crystal; system; functional; E − E(P63mc, form 1) [meV atom⁻¹]
wurtzite SiC; initialized in the wurtzite phase; PET-MAD-S 1.6 (machine-learned potential); 9.76